First-principles data

HgAgPTe₄ [Pc] by DFT-LDA => hole effective mass (harmonic mean over directions) 0.129 m0
Th₄N₄BrF₃ [I4mm] by r2SCAN meta-GGA (remark: doubtful) => hole effective mass (harmonic mean over directions) 1.180 m0
AlKRbF₅ [Pmmm] by AM05 (remark: doubtful) => hole effective mass (harmonic mean over directions) 4.589 m0
AuCa₂P [R3m] by DFT (PBEsol) (remark: doubtful: the gap is so narrow that the bands may be inverted) => hole effective mass (harmonic mean over directions) 0.572 m0
IrPO₄ [I4₁md] by WC => hole effective mass (harmonic mean over directions) 1.872 m0
BaPdO3 [P63mc] by OFR2 (remark: doubtful) => hole effective mass (harmonic mean over directions) 3.128 m0
Au₃SiF₇ [Cm] by DFT-LDA (remark: doubtful) => hole effective mass (harmonic mean over directions) 1.793 m0
SnBa₂GeO₆ [P2₁] by DFT (PBEsol) => hole effective mass (harmonic mean over directions) 3.903 m0, modulus of rigidity (Hill average) 28.16 GPa, E_VRH 72.89 GPa, highest zone-center phonon frequency of the computed cell 771.4 cm⁻¹, mixing enthalpy with respect to P212121 BaGeO₃ and P212121 BaSnO₃ 11.53 meV atom⁻¹, Voigt-Reuss-Hill Poisson ratio ν_VRH 0.294
LaCsSeTe [R3m] by DFT-LDA => hole effective mass (harmonic mean over directions) 0.563 m0
RbCs₃Se₂ [P4̄m2] by WC => hole effective mass (harmonic mean over directions) 2.437 m0
Al₃InP₃Sb [P3m1] by DFT (PBEsol) => hole effective mass (harmonic mean over directions) 0.270 m0, modulus of rigidity (Hill average) 35.28 GPa, E_VRH 90.72 GPa, C11 121.4 GPa, C12 48.51 GPa
ZnBaOTe [Cmcm] by EV93 => hole effective mass (harmonic mean over directions) 0.608 m0